compound; system; theory; remark; net Rh growth per cycle (300 °C) [atoms/nm²]; net Rh growth per cycle (400 °C) [atoms/nm²]
RhF₆/AlH₃(N(CH₃)₃) thermal ALD process for Rh on Rh(111); doses: 10 Pa for 2 s then 100 Pa for 10 s, with 5 s purges; a mean-field microkinetic model on RPBE//rev-vdW-DF2 (worse than guessing on published processes); "this model missed its lab check; the cycles deposit an excess of the co-reactant's metal, off the film's composition, with solid C favoured; the co-reactant alone keeps depositing its own metal"; 3.4; 16